MoPtNi (Imm2) was studied in MACE-MPA-0 (machine-learned potential) (remark: without LO-TO splitting), where its highest zone-center phonon frequency equals 193 cm⁻¹.

TaVO₅ (P2₁/m, monoclinic) was studied in DFT (PBEsol) (remark: doubtful), where its mean electron effective mass equals 2.97 electron masses.